Simulation summary

* Re1 S3 Se1 Ti1 in R3m: rVV10 net moment 0.09 μB per atom
* Fe3 Ni2 Pd2 Pt1 in Amm2: PET-OMat-S (machine-learned potential) shear modulus (Hill average) 70.43 GPa, Young's modulus (Hill average) 184.0 GPa, Poisson's ratio (Hill average) 0.306, longitudinal speed of sound in a polycrystal 4.801 km/s, transverse speed of sound in a polycrystal 2.538 km/s, elastic Debye temperature 357.8 K